formula; space group; case; functional; remark; static dielectric constant κ; measured
Sc2BiSb5S12; P1, No. 1; -; PBEsol; -; 31.1; -
CsSrCO3F; P-6m2, No. 187; -0.75% (11-20) biaxial strain; r²SCAN; -; 6.5; -
In3GaTeS3; Pm, No. 6; -; PBEsol; doubtful; 25.0; -
Cu2InGaO4; P2/m, No. 10; -; PBEsol; doubtful; 9.9; -
Pt2IBr3; P1, No. 1; -; r²SCAN; -; 6.7; -
ZrTiPt2Si2; P-4m2, No. 115; -2.4% (100) biaxial strain; PBEsol; doubtful; 21.6; -
LuCN2F; Cmcm, No. 63; -; PBEsol; -; 11.7; -
BaSrCaF6; Imm2, No. 44; -; r²SCAN; -; 7.9; -
TeO2; Fdd2; +2% biaxial strain in the (001) plane; r²SCAN; -; 20.3; unstrained TeO2 (paratellurite, P41212): static permittivity = 23.44 (single crystal, 300 K)
Cs2K2Mg4SbAs3; I4mm, No. 107; -; PBEsol; doubtful; 12.7; -
gamma-Si3N4; Fd-3m, No. 227; +5.4% [001]/[110] shear strain; PBEsol; -; 12.7; unstrained Si3N4 (phase not stated): static permittivity = 7.5 (300 K)
BaPb3O4; I4mm, No. 107; +1.5% [100] uniaxial strain; r²SCAN; -; 17.4; -
RbMgP; P4/nmm; -; PBEsol; -; 11.2; -
Ba2Ga2Al2Se3S5; P1, No. 1; -; PBEsol; -; 9.1; -
Zn5S3Se2; I-4m2; -; r²SCAN; -; 8.9; -
ZnIn2GeO6; R3, No. 146; -; PBEsol; -; 15.9; -
Ga4AlBP6; P3m1, No. 156; -; PBEsol; doubtful; 12.1; -
YNbO4; I41/amd, No. 141; -; r²SCAN+D3(BJ)-ATM; -; 12.4; -
beta-Y2Si2O7; C2/m; -0.75% biaxial strain in the (100) plane; r²SCAN; -; 8.7; -
CsLi2F3; I4/mmm, No. 139; -; PBEsol; -; 11.9; -
Mg3Zn2Te5; I-4m2, No. 119; under uniaxial strain of +2.25% in the [001] direction, other dimensions fixed; PBEsol; -; 9.6; -
Na2InAlSeS3; P1, No. 1; -; r²SCAN; -; 7.5; -
K2ScSbTe3S; Pm, No. 6; -; r²SCAN; -; 21.1; -
SrZnO2; R-3m; -; PBEsol; -; 6.9; -
LaYPd2O5; Pm, No. 6; -; PBEsol; -; 18.9; -
NaLiCdO2; P3m1, No. 156; -; PBEsol; doubtful; 11.0; -
Ca3V2O8; C2/m, No. 12; -; r²SCAN; -; 34.4; Ca3V2O8 (II, trigonal, R3c): static permittivity = 10.62 (along c, 293 K, at 10 MHz)
ScTaO4; P21/c, No. 14; -; PBEsol; -; 61.5; -
LiAlO2; I-42d, No. 122; with the lattice vectors of LiGaO2; PBEsol; -; 6.8; -
HgGaAlS3Se; P1; -; PBEsol; -; 11.4; -
CsRbHOCl; P1, No. 1; -; GAM; -; 7.4; -
AgAlTe2; P-4m2; -; PBEsol; doubtful; 11.4; -